First-principles data

## Bi2O2Se [I4/mmm]
r2SCAN meta-GGA results
wavenumber of the lowest-lying optical phonon at the Brillouin zone centre (negative if imaginary): 18.97 cm⁻¹

## Ba6O3Se5Zr [Fmm2]
MACE-MPA-0 (machine-learned potential) results
cell volume per atom: 31.0 Å^3/atom

## Bi2CsNa3Rb2 [R-3m]
PBEsol+D3(BJ) results
wavenumber of the lowest-lying optical phonon at the Brillouin zone centre (negative if imaginary): 27.75 cm⁻¹

## ordered GaP0.25Sb0.75 [R3m]
DFT (PBEsol) results
cell volume per atom: 26.4 Å^3/atom

## BaCu2P2Zn [P-3m1]
PET-OMat-S (machine-learned potential) results
remark: without LO-TO splitting
highest Γ-point phonon frequency: 256 cm⁻¹

## CdHg2Te4Zn [P-4m2], -1% equibiaxial strain in (110)
Stillinger-Weber (force field) results
remark: without LO-TO splitting
highest Γ-point phonon frequency: 258 cm⁻¹

## TiZn2Si [P4/mmm], -2% biaxial strain in the (001) plane
r2SCAN meta-GGA results
wavenumber of the lowest-lying optical phonon at the Brillouin zone centre (negative if imaginary): 157.8 cm⁻¹

## As3Sc6Se2Te [C2/m]
PET-MAD-S 1.6 (machine-learned potential) results
speed of sound (shear waves, polycrystal): 3.138 km s⁻¹
Debye temperature Θ_D from the average sound velocity: 373.4 K

## NaCaBi [F-43m]
DFT (PBEsol) results
wavenumber of the lowest-lying optical phonon at the Brillouin zone centre (negative if imaginary): 138.7 cm⁻¹
birefringence Δn (n_e − n_o): 0.000

## As2Ga6InP5 [R3m]
HSE06 hybrid DFT results
cell volume per atom: 21.8 Å^3/atom

## Mg4PbSSe2Te2 [Cm]
DFT (PBEsol) results
hole effective mass (harmonic mean over directions): 0.397 m0
Hill shear modulus: 32.15 GPa
modulus of elasticity (Hill average): 80.70 GPa
maximum zone-centre vibrational frequency of the computational cell: 252.8 cm⁻¹
mixing energy relative to PbMg4S3Se2 and PbMg4Te3Se2 in the C2/m structure: 22.56 meV per atom
ν_H: 0.255

## Mg2SSeTeZn [C2]
mBEEF results
average electron effective mass: 0.24 m0

## AgCu2Ir [P4/mmm], under 5 GPa
HSE06 hybrid DFT results
density of states within about 0.2 eV of the Fermi energy: 0.582 states/eV per atom
⟨v_F⟩: 5.151 10⁵ m/s

## Ca2Ni3Pt [R-3m]
r2SCAN meta-GGA results
density of states within about 0.2 eV of the Fermi energy: 0.840 states/eV per atom
orientationally averaged unscreened plasma frequency: 3.640 eV
ab-plane unscreened plasma frequency: 3.473 eV
bare c-axis plasma frequency ω_p,c: 3.952 eV
directionally averaged resistivity–mean free path product: 11.47 10⁻¹⁶ Ω m²
resistivity–mean free path product in the basal plane: 12.32 10⁻¹⁶ Ω m²

## Mg2O3Zn [P-6m2], under biaxial strain of +2% in the (0001) plane, other dimensions fixed
GW (G₀W₀@r2SCAN) results
calculated band gap: 3.83 eV

## CdHfF6 [Fm-3m]
r2SCAN+D3(BJ) results
wavenumber of the lowest-lying optical phonon at the Brillouin zone centre (negative if imaginary): -32.64 cm⁻¹
average high-frequency dielectric constant: 2.009
directionally averaged long-wavelength refractive index: 1.417
birefringence Δn (n_e − n_o): 0.000

## ordered CdS0.25Se0.75 [R3m]
HSE06 hybrid DFT results
cell volume per atom: 28.1 Å^3/atom

## IrV3Zr2 [R-3m]
HSE06 hybrid DFT results
density of states within about 0.2 eV of the Fermi energy: 0.286 states/eV per atom

## BaSiTeO6 [P-6c2]
HSE06 hybrid DFT results
calculated band gap: 5.16 eV

## GeHf2 [I4/mcm], uniaxial [100] strain of +3%
HSE06 hybrid DFT results
cell volume per atom: 19.6 Å^3/atom

## Cd4HgSeTe4 [I-4], uniaxial [110] strain of -1.2%
r2SCAN0+SOC results
calculated band gap: 1.77 eV

## Ba2Ga2O6Sr [C2/m]
DFT (PBEsol) results
calculated lowest direct band-gap energy E_dir: 2.520 eV

## Ag6AlMg [P-6m2]
HISS results
density of states within about 0.2 eV of the Fermi energy: 0.271 states/eV per atom

## CoCuHfSi2 [I-4m2]
r2SCAN+rVV10 results
cell volume per atom: 13.4 Å^3/atom

## Ba6Co2Ge3Ni [Cm]
DFT (PBEsol) results
magnetic moment: 0.13 μB/atom

## Ag2SiSe3 [P21/c], on the lattice of Ag2SiS3
DFT (PBEsol) results
remark: doubtful
average high-frequency dielectric constant: 10.57
directionally averaged long-wavelength refractive index: 3.251

## Au2CdSiTe4 [I-42m]
PET-OMAD-S (machine-learned potential) results
elastic constant C44: 21.98 GPa
ν_H: 0.367
aggregate compressional wave velocity V_P: 3.260 km s⁻¹
speed of sound (shear waves, polycrystal): 1.495 km s⁻¹
Debye temperature Θ_D from the average sound velocity: 160.7 K

## CdHgMgS3 [Imm2]
HSE06 hybrid DFT results
calculated lowest direct band-gap energy E_dir: 2.036 eV

## BGaNP [P3m1], under biaxial strain of -4.5% in the (10-10) plane, other dimensions fixed
rev-vdW-DF2 results
calculated lowest direct band-gap energy E_dir: 0.587 eV

## LuGaO3 [R-3c]
WC results
formation energy per atom: -2.66 eV atom⁻¹

## tetragonal zircon BiVO4 [I41/amd]
r2SCAN meta-GGA results
unit-cell parameter a: 7.310 Å
lattice parameter c: 6.453 Å
D_calc: 6.240 g/cm³
mean distance to the closest neighbouring atom: 1.830 Å
average distance between Bi and its 8 nearest neighbours: 2.449 Å
experiment: a = 7.303 Å (dreyerite, zircon type, single crystal, X-ray diffraction), density = 6.25 g/cm³ (dreyerite, X-ray)

## AgS2Sc [R-3m]
PET-OMAD-S (machine-learned potential) results
remark: without LO-TO splitting
highest Γ-point phonon frequency: 393 cm⁻¹